Computed values

We ran r²SCAN+rVV10 on Cl5Cs2IrO (space group Cmcm, No. 63) (at 300 K) and found that its frequency below which heat is carried in 100 nm grains (50%) is 23 cm-1 and its frequency below which heat is carried in 100 nm grains (90%) is 66 cm-1.
We ran r²SCAN+SOC on conduction electrons in Ag2CdGeO4 (space group I-4, No. 82) (remark: The undoped crystal's own electrons and holes change the coefficient by 10 μV/K or more up to 10¹⁹ per cm³ at 300 K, up to 10²⁰ at 600 K and up to 10²⁰ at 900 K, and the second set's often at heavier doping and lower temperature too. Those values hang on the overlap, and on giving electrons and holes the same relaxation time. r2SCAN can close a real gap. HSE06 gives these bands a gap of 0.83 eV) and found that its Seebeck coefficient at 600 K (doping 1e+18 per cm³) is -41 μV/K, its Seebeck coefficient at 600 K (doping 1e+19 per cm³) is -46 μV/K and its Seebeck coefficient at 600 K (doping 1e+20 per cm³) is -66 μV/K.
We ran r²SCAN+SOC on holes in MoSeS (space group P-6m2) (remark: The undoped crystal's own electrons and holes change the coefficient by 10 μV/K or more up to 10¹⁸ per cm³ at 600 K and up to 10¹⁹ at 900 K, and the second set's often at heavier doping and lower temperature too. Those values hang on the gap, and on giving electrons and holes the same relaxation time. r2SCAN usually makes a gap too narrow. HSE06 gives these bands a gap of 0.97 eV) and found that its Seebeck coefficient at 300 K (doping 1e+18 per cm³) is 481 μV/K, its Seebeck coefficient at 300 K (doping 1e+19 per cm³) is 288 μV/K, its Seebeck coefficient at 300 K (doping 1e+20 per cm³) is 137 μV/K and its Seebeck coefficient at 300 K (doping 1e+21 per cm³) is 41 μV/K.
We ran r²SCAN and HSE06 on AlMnS7Y3 (space group P63, No. 173) and found that its largest shear thickness coupling k2 is 3.3 %, its largest clamped film e31f is 0.43 C/m² and its largest harvesting figure is 1.3 GPa.